First-principles data

Crystal, Symmetry, Functional, Result
V12GaGe3, Pmmm, DFT-r2SCAN, Drude plasma energy ħΩ_p 3.03 eV; RMS Fermi velocity 1.98 ×10⁵ m/s; ρ·λ 11.5 ×10⁻¹⁶ Ω m²; min. plasma freq. 2.99 eV; largest principal plasma frequency 3.05 eV; resistivity × MFP along the best axis 11.3 ×10⁻¹⁶ Ω m²
monoclinic Cu2 Fe1 Pt8, "C2/m, no. 12", DFT-r2SCAN, net magnetic moment μ 0.0 Bohr magnetons per atom
tetragonal Ac1 Np1 O8 Pa2, "I4̄m2, no. 119", DFT-r2SCAN, magnitude of the Np spin magnetic moment with spin-orbit coupling 3.08 μB
monoclinic Na1 P1 S4 Sr1, "P2₁/m, no. 11", r²SCAN+rVV10, average QTAIM charge of Na 0.89 e; average QTAIM charge of Sr 1.56 e; average QTAIM charge of P 1.62 e; average QTAIM charge of S -1.02 e
hexagonal Rb1 Sb1 Zn1, "P6̄m2, no. 187", r²SCAN + SOC, spin-splitting energy ΔE (VB) 0.00 meV; spin splitting ΔCB 0.00 meV
Mg7Zn3, C2/m, DFT-r2SCAN, D(EF) 0.34 per eV per atom
tetragonal Ga4 Sc4 Y5, "I4/m, no. 87", DFT-r2SCAN, stiffness matrix element C11 68.6 GPa; stiffness matrix element C12 45.4 GPa; stiffness matrix element C13 54.8 GPa; stiffness matrix element C33 99.2 GPa; stiffness matrix element C44 55.7 GPa; stiffness matrix element C66 33.5 GPa
LaAgMgTe3, P21/m, r²SCAN+rVV10, average QTAIM atomic volume of Ag 20.1 Å³; average QTAIM atomic volume of La 23.4 Å³; average QTAIM atomic volume of Mg 6.8 Å³; average QTAIM atomic volume of Te 40.6 Å³
Sc3CuZn3, Imm2, DFT-r2SCAN, calculated band gap 0.0 eV
MgZr2Mn, P4/mmm, DFT-r2SCAN, volume-normalised absorption cross-section of a small spherical particle in water over 400–700 nm 16 μm²/μm³; volume-normalised absorption cross-section of a small spherical particle in water over 700–1350 nm 4.9 μm²/μm³
orthorhombic Ge1 Mg2 Rh5, "Pbam, no. 55", DFT-r2SCAN, Rh 4d PDOS at EF (states/eV/Rh atom) 0.90; Ge 4s PDOS at EF (states/eV/Ge atom) 0.057; Ge 4p PDOS at EF (states/eV/Ge atom) 0.35
orthorhombic As2 K2 O9 U1, "Pmmn, no. 59", DFT-HSE06, calculated band gap 4.7 eV